Simulation summary

Sn12InAu4 (Im-3) by r²SCAN → first-neighbor distance r(Au–Sn) 2.75 Å, first-neighbor distance r(In–Sn) 3.66 Å
GaTi4C2Sb (P-6m2) by r²SCAN → R(450 nm) 39 %, R(550 nm) 49 %, R(633 nm) 56 %, R(650 nm) 56 %
Sn3PtPd2La3 (P-62m) by r²SCAN → interband ε2 at 3 eV 15, interband ε2 at 5 eV 9.2
GaCu4La2Si3 (P-4m2) by r²SCAN → number of 4s electrons per gallium atom in filled states 1.2, DOS-weighted average of E − EF over occupied Ga 4s states -6.50 eV, number of 4p electrons per gallium atom in filled states 2.4, DOS-weighted average of E − EF over occupied Ga 4p states -3.37 eV, number of 3p electrons per silicon atom in filled states 3.2, DOS-weighted average of E − EF over occupied Si 3p states -2.97 eV
PuHgKS3 (Cmcm) by r2SCAN+rVV10 shifted to the HSE06 gap → refractive index na at 589 nm 2.76, b-axis refractive index at 589 nm 2.34, refractive index at 589 nm for light polarized along c 2.75
C5H10N2O7P2 (P-1) by r2SCAN+rVV10 shifted to the HSE06 gap → index of refraction at 54° to the a-axis for a wavelength of 589 nm 1.59, refractive index (589 nm, nearly ⊥ ab plane) 1.70, refractive index at 589 nm in a direction 31° from the b axis 1.71
Cs2PbCdF6 (Fm-3m) by r²SCAN → number of 5p electrons per cesium atom in filled states 5.9, cesium 5p band centre (filled states only, valence band top at zero) -6.74 eV, number of 6s electrons per lead atom in filled states 1.8, lead 6s band centre (filled states only, valence band top at zero) -4.91 eV, number of 6p electrons per lead atom in filled states 0.7, lead 6p band centre (filled states only, valence band top at zero) -4.02 eV
multilayer Ti3C2 MXene by r²SCAN → number of 3d electrons per titanium atom in filled states 2.8, DOS-weighted average of E − EF over occupied Ti 3d states -2.79 eV, number of 2p electrons per carbon atom in filled states 3.4, DOS-weighted average of E − EF over occupied C 2p states -3.71 eV
Ag2HgSn2Br6 (P-1) by r2SCAN+rVV10 → cell volume per atom 29.0 Å³/atom
antiperovskite InPr3N (Pm-3m) by r2SCAN+rVV10 → average Bader volume of Pr 23.7 Å³, average Bader volume of In 43.3 Å³, average Bader volume of N 15.2 Å³
Rh7Sr3P2 (R-3m) by r²SCAN → Sr 4d contribution to N(EF) in states per eV per Sr atom 0.32, Rh 4d contribution to N(EF) in states per eV per Rh atom 0.72, P 3p contribution to N(EF) in states per eV per P atom 0.36
AuCa3Si2 (P2_1/c) by r²SCAN → plasma energy 1.27 eV, root-mean-square Fermi velocity 2.16 ×10⁵ m/s, λ × ρ0 72.1 ×10⁻¹⁶ Ω m², minimum plasma energy ħω_p 0.78 eV, maximum plasma energy ħω_p 1.56 eV, ρλ product along the best axis 51.5 ×10⁻¹⁶ Ω m²
Al5La4Sr (P4/mmm) by r²SCAN → elastic constant C11 61.6 GPa, elastic constant C12 34.0 GPa, elastic constant C13 39.9 GPa, elastic constant C33 60.3 GPa, elastic constant C44 46.5 GPa, elastic constant C66 49.4 GPa
AlFeTeO6 (P-31c) by r2SCAN+U → energy above the ground-state hull 70 meV/atom, crystallographic density Dx 5.52 g/cc, formation enthalpy with spin-orbit coupling -1.915 eV per atom
Zn2LaSr2As4 (C2/m) by r2SCAN+rVV10 → number of 5d electrons per lanthanum atom in filled states 2.2, number of 4f electrons per lanthanum atom in filled states 0.2, DOS-weighted average of E − EF over occupied La 4f states -1.71 eV, number of 3d electrons per zinc atom in filled states 10, DOS-weighted average of E − EF over occupied Zn 3d states -7.63 eV, number of 4s electrons per arsenic atom in filled states 1.7
Sn5Co2La4 (C2/m) by r²SCAN → cell volume per atom 26.8 Å³/atom
Ga2Ir2Ca (I4/mmm) by r²SCAN → elastic shear modulus 47.6 GPa, modulus of elasticity 126 GPa, Poisson's ratio 0.32, crystallographic density Dx 10.3 g/cc, bulk modulus B 119 GPa, universal anisotropy index A^U 0.28
CuRb2Cl5 (I4mm) by r2SCAN+rVV10 shifted to the HSE06 gap → refractive index n (λ → ∞) 2.52, high-frequency relative permittivity 6.35, 589 nm refractive index 1.22, long-wavelength birefringence 0.710, optical birefringence at 589 nm 0.340, photon energy hν at the 1 per micron onset of direct absorption 1.33 eV
Nb7Mg5La3Ba9O36 (Pmm2) by r2SCAN+SOC → valence-band spin-splitting energy 0.00 meV, spin splitting of the conduction band 0.00 meV
Zr2Rh12Si7 (P-3) by r²SCAN → formation enthalpy -0.95 eV per atom
ScHfCS (P-3m1) by r²SCAN → mean ε2 over 800–2500 nm (interband only, no Drude term) 15
C13H16O2 (C2) by r2SCAN+rVV10 → formation enthalpy -0.19 eV per atom
C10H11BrN3O3Re (P-1) by r2SCAN+rVV10 → average Re Bader charge 1.55 e, average C Bader charge 0.46 e, average O Bader charge -1.22 e, average N Bader charge -1.03 e, average H Bader charge 0.11 e, average Br Bader charge -0.61 e
AlSc3O (Pm-3m) by r²SCAN → interband ε2 at 0.5 eV 0.10, interband ε2 at 0.75 eV 7.3, interband ε2 at 1 eV 13, interband ε2 at 1.25 eV 13, interband ε2 at 1.5 eV 15, interband ε2 at 2 eV 26
Rh4Ni3W (Pmma) by r²SCAN → average W Bader charge 1.06 e, average Ni Bader charge 0.12 e, average Rh Bader charge -0.35 e
CuSbAsO6 (C2/c) by r2SCAN+U → average Cu Bader charge 1.36 e, average Sb Bader charge 3.07 e, average As Bader charge 2.86 e, average O Bader charge -1.21 e
AsSe (P-3m1) by r2SCAN+rVV10 → interband ε2 at 0.5 eV 14, interband ε2 at 0.75 eV 11, interband ε2 at 1 eV 15, interband ε2 at 1.25 eV 20, interband ε2 at 1.5 eV 25, interband ε2 at 2 eV 38
Zr3Sc2Si4 (P2_1/c) by r²SCAN → real part ε1 of the complex permittivity for 633 nm light 4.7, imaginary part of the dielectric constant at a wavelength of 633 nm 17
MnRuAs (Pnma) by r²SCAN → number of 3d electrons per manganese atom in filled states 5.5, DOS-weighted average of E − EF over occupied Mn 3d states -3.28 eV, number of 4d electrons per ruthenium atom in filled states 7.4, DOS-weighted average of E − EF over occupied Ru 4d states -2.80 eV, number of 4s electrons per arsenic atom in filled states 1.6, DOS-weighted average of E − EF over occupied As 4s states -12.70 eV
CuP4S3Br (Cmce) by r2SCAN+rVV10 → magnitude of the Br quadrupole coupling constant 138 MHz, position of the highest-frequency peak in the bromine NQR spectrum 75.8 MHz
Sr2FeAuO6 (C2/m) by r2SCAN+U → electron effective mass m* 0.63 m0
Nb2HfMgN4 (P2/m) by r²SCAN → plasma energy 5.40 eV, root-mean-square Fermi velocity 5.89 ×10⁵ m/s, λ × ρ0 11.1 ×10⁻¹⁶ Ω m², minimum plasma energy ħω_p 3.57 eV, maximum plasma energy ħω_p 6.52 eV, ρλ product along the best axis 8.18 ×10⁻¹⁶ Ω m²